[MACE-MPA-0+D3(BJ) (machine-learned potential)] GaAl3O6 (No. 146): cell volume per atom = 8.9 A^3/atom
[PBE+D3(BJ)] LiAlI4 (No. 109): cell volume per atom = 36.4 A^3/atom
[GFN1-xTB (tight binding)] Nb2Mo2Se5S (No. 6): mean density of states in a window of roughly ±0.2 eV centred on EF = 0.488 states/eV per atom
[PBE] CsHgBr3 (No. 221) (remark: doubtful): mean density of states in a window of roughly ±0.2 eV centred on EF = 0.129 states/eV per atom
[PBE+D3(BJ)] 1T-HfS2 (No. 164), +3% biaxial strain parallel to (0001), zero out-of-plane strain: mean NN distance = 2.561 angstrom, minimum first-shell distance around S = 2.561 angstrom, maximum first-shell bond length around sulfur = 2.561 angstrom
[r2SCAN] In2GaAl3N6 (P3m1), at 10 GPa: conduction-band effective mass = 0.23 mₑ
[LDA] Pb2ZrTiO6 (No. 25), +3% (001) biaxial strain (remark: doubtful: the cells may differ in a second way, such as a distortion that only some of them made, so their differences needn't come from the stated change): calculated band gap Eg = 2.57 eV
[RPBE+SOC] rock salt TiN (No. 225): mean density of states in a window of roughly ±0.2 eV centred on EF = 0.436 states/eV per atom, average band velocity magnitude at EF = 6.857 10⁵ m/s, VRH shear modulus G = 177.3 GPa, Hill Young's modulus EH = 434.1 GPa, single-crystal elastic constant C11 = 538.7 GPa, single-crystal elastic constant C12 = 124.3 GPa [lab value: shear modulus 176.2 GPa, Young's modulus 340 GPa, C11 625 GPa (cubic), C12 171 GPa (cubic)]
[LDA] Al2SeS (P-6m2), P-6m2 order with 33% unlike pairs: calculated band gap Eg = 1.20 eV
[PBEsol] SiO2 (No. 33): a-axis lattice constant = 5.086 angstrom, c = 5.030 angstrom, ρ = 2.224 g/cc, mean NN distance = 1.630 angstrom, minimum first-shell distance around O = 1.630 angstrom, maximum first-shell bond length around oxygen = 1.632 angstrom [lab value: SiO2 (amorphous, fused silica): density 2.21 g/cm³ (298 K)]
[PBEsol] GaAl3As4 (No. 8), Cm atomic arrangement with 46% mixed pairs: energy per atom referenced to the Cm-ordered phase with 42% unlike pairs = 0.235 meV/atom
[PBE] SnSiO4 (No. 65), +1% [100] uniaxial strain, lateral dimensions fixed (remark: without LO-TO splitting): ω_max(Γ) = 790 1/cm